First-principles data

At the r²SCAN+rVV10 level, the band of the antisymmetric N-H stretch of weakly hydrogen-bonded NH2 bonded to Hf and Si (the lower in wavenumber of 2 such; one mode per cell) at the reacting site after the step N-H* + N-HfCl3* → (N)2HfCl2* + HCl (earlier: HfCl4 binds at N-H and loses Cl as HCl) on β-Si3N4(0001) with 6.0 NH2 and 6.0 NH per nm² (1.5 nm² cell) (remark: not checked against measurements; the product may have lower forms) shows an IIR per cell (E ⊥ surface) of 5.8 km/mol. At the DD-PBE0 on HSE06 geometries level, a Si_Al-V_Al pair in wurtzite aluminum nitride (charge +1, spin 3/2, about C1 symmetry, nucleus: Al with 4 N at 1.87 to 1.89 Å, 4.64 Å from the atom with the most spin) (remark: the ground state is unsure; the isotropic part lacks core polarization) shows a ²⁷Al Fermi contact coupling A_iso of -9.39 MHz and a ²⁷Al dipolar hyperfine coupling b (A∥ = a_iso + 2b) of 0.32 MHz.